Computed values

| Crystal | Space group | Functional | Result |
|---|---|---|---|
| Ca₂Ni₁₂Si₇ | P6̄, no. 174 | r2SCAN | mean Bader basin volume (Ca) 11.8 Å³; mean Bader basin volume (Ni) 12.6 Å³; mean Bader basin volume (Si) 12.9 Å³ |
| CePt2AlSi | P4/nmm | r2SCAN | sizes of spin moments (with spin-orbit coupling, Ce) 0.83 μB |
| RaNp2F11 | Ibam | r2SCAN+U | formation energy -3.80 eV/atom |
| KIn(SeO₃)₂ | Pnma, no. 62 | r2SCAN | mean electron effective mass 0.83 m_e |